{"formula": "MgCdZn2O4", "sg": "Cm", "case": "+3% uniaxial strain along [010]", "xc": "HSE06@PBE", "theoretical E_gap [eV]": 2.48}
{"formula": "PbSc2ZrO6", "sg": "No. 14", "xc": "DFT (PBE)", "remark": "doubtful: it includes the strain energy of another functional's geometry", "formation energy per atom [eV per atom]": -2.80}
{"formula": "Ca3NAs", "sg": "No. 221", "case": "lattice fixed to that of Ca3NP", "xc": "DFT-LDA", "remark": "without LO-TO splitting", "top zone-centre optical mode [1/cm]": 405}
{"formula": "In2AlN2As", "sg": "No. 6", "xc": "rVV10", "N(E) within ~0.4 eV of EF [states/eV per atom]": 0.120}
{"formula": "wurtzite MgTe", "case": "-2.4% (0001) biaxial strain", "xc": "DFT-LDA", "strain-induced change in total energy [meV per atom]": 7.753, "mean in-plane normal stress in the tension-positive convention [GPa]": -1.600}
{"formula": "Bi3SbTe6", "case": "two-dimensional structure", "xc": "DFT-LDA", "theoretical direct band gap [eV]": 1.077}
{"formula": "Cd4Te3Se", "sg": "No. 215", "case": "+1% (111) biaxial strain", "xc": "revPBE", "theoretical direct band gap [eV]": 0.509}
{"formula": "SiC", "sg": "No. 156", "case": "[0001] axis strained by +3%, remaining dimensions unchanged", "xc": "r2SCAN meta-GGA", "theoretical E_gap [eV]": 2.00, "experiment": "unstrained SiC (4H, P63mc): band gap 3.23 eV (approximate)"}